{"compound": "RbNa2SbBr6", "space_group": "R3", "method": "r²SCAN shifted to the HSE06 gap+SOC", "refractive index perpendicular to the c axis at 589 nm": 2.05, "refractive index along the c axis at 589 nm": 2.04}